Calculated properties

r²SCAN+rVV10 predicts that BaSrHgAs2 (#36) has a field gradient Vzz (Ba) of 6.34 ×10²¹ V/m², a field gradient's asymmetry (Ba) of 0.35, a quadrupole coupling size (Ba) of 36.2 MHz, a highest NQR line (Ba) of 18.5 MHz, a field gradient Vzz (Sr) of 2.11 ×10²¹ V/m² and a field gradient's asymmetry (Sr) of 0.50.
r²SCAN predicts that Fe6Ge2P (P-62m) has a colour CIELAB (L*) of 81, a colour CIELAB (a*) of -1, a colour CIELAB (b*) of 7 and a colour CIELAB (C*) of 7.